Simulation summary

DFT (r2SCAN) run on Br2 Fe1 I2 Li1 [C2], -0.75% isotropic strain within the (001) plane (remark: doubtful) finished: directionally averaged hole effective mass (harmonic mean) = 1.840 m₀
DFT-PBEsol run on F6 Ge2 Pb1 [C2/m] finished: directionally averaged hole effective mass (harmonic mean) = 1.300 m₀